## perovskite SrTiO3 with 1 Ba for Sr in 4 formula units, (001) film clamped to the lattice of SrMoO3, space group Pmm2, pseudocubic axes a ≤ b
r²SCAN+rVV10 results
remark: not checked against measurements; for one orientation of the dopants; omits the quantum motion that keeps real SrTiO3 non-polar; includes local shifts around the defects
average Ti polar off-centering along a: 0.096 angstrom
average polar shift of Ti in the b direction: 0.096 angstrom
c component of the average Ti polar displacement: 0.000 angstrom

## anatase-type TiO2–HfO2 superlattice with (001) stacking, 3 and 1 cation planes in turn, stress-free, space group C2, the ideal anatase cell's axes a ≤ b
DFT (PBEsol) results
remark: not checked against measurements; functionals disagree on whether it's polar
average Ti polar off-centering along a: 0.019 angstrom
average polar shift of Ti in the b direction: 0.019 angstrom
c component of the average Ti polar displacement: 0.000 angstrom

## perovskite SrTiO3 with 1 Bi and 1 Li both substituting for Sr per 8 formula units, most favorable arrangement found, cell and ions relaxed, space group P4mm, referred to pseudo-cubic axes a ≤ b ≤ c
r²SCAN+rVV10 results
remark: not checked against measurements; omits the quantum motion that keeps real SrTiO3 non-polar; includes local shifts around the defects
average Ti polar off-centering along a: 0.000 angstrom
average polar shift of Ti in the b direction: 0.000 angstrom
c component of the average Ti polar displacement: 0.190 angstrom

## perovskite SrTiO3:Ca (4 Ca_Sr per 8 f.u.), one quasi-random cell, (001) film at -3% biaxial strain, space group P42mc, pseudocubic axes a ≤ b
DFT (LDA) results
remark: not checked against measurements; the perovskite cell's tilts and polarity may come from its cation order; for one orientation of the dopants; omits the quantum motion that keeps real SrTiO3 non-polar; includes local shifts around the defects
average Ti polar off-centering along a: 0.000 angstrom
average polar shift of Ti in the b direction: 0.000 angstrom
c component of the average Ti polar displacement: 0.242 angstrom